Simulation summary

* Ti3PtGa2 (P4/mmm), (100) surface, ending in 3 Ti over PtGa2: DFT-r2SCAN vacuum work function 3.8 eV
* orthorhombic Ir₂LaSi (Cmcm, no. 63), (100) facet, terminated by Ir2LaSi over Ir2LaSi: DFT-r2SCAN vacuum work function 3.9 eV